[r2SCAN+D3(BJ)] AlSCl in R3m, -0.8% [11-20] uniaxial strain: median energy of the optical transitions = 8.538 eV, energy relative to the unstrained cell = 0.452 meV/atom, uniaxial stress, positive in tension = -0.714 GPa